DFT results

monoclinic Y₂CuAl₃ (space group Cm, #8) by MACE-MPA-0 (machine-learned potential) -> softest optical mode frequency at q = 0 (negative if unstable) 70.29 1/cm
Sr2LaF8 (space group Immm), (001) surface, 12.1 Å film by r2SCAN -> calculated bandgap 0.00 eV
monoclinic Ag₄Cu(110) slab (space group C2/c, #15), 8.7 Å film by HSE06 -> calculated bandgap 0.00 eV
trigonal Cd₅ZnSe₅Te (space group P3, #143), chlorine-for-selenium substitution (site 2 of 3), 1 in 15 by HSE06 -> calculated largest spacing between adjacent energy levels near the Fermi level 1.476 eV, calculated electronic gap between occupied and empty levels 0.000 eV
Ba2SrO3 (space group Fddd), Cl substituting for O (site 1 of 2), 1 in 12 by HSE06 -> calculated largest spacing between adjacent energy levels near the Fermi level 3.435 eV, calculated electronic gap between occupied and empty levels 0.000 eV
trigonal Ta₂WAlC₂ (space group P3m1, #156), neutral tungsten vacancy (6-fold site), 48-atom cell by r²SCAN+SOC -> D(E) averaged from about 0.4 eV below to about 0.4 eV above EF 0.262 states/eV per atom
monoclinic BeCdSnPbAs₄ (space group C2, #5) by PBEsol0 -> calculated bandgap 0.80 eV
tetragonal Ni₇As₂Te (space group I4/mmm, #139) by r2SCAN -> average volume per atom 13.1 A^3/atom